First-principles data

We ran DFT (r2SCAN) on a (0001)-oriented surface of hexagonal YRhIn in P-62m, no. 189 (top layer Rh<sub>2</sub>In<sub>3</sub>, then Y<sub>3</sub>Rh) and found that its work function Φ is 4.13 eV.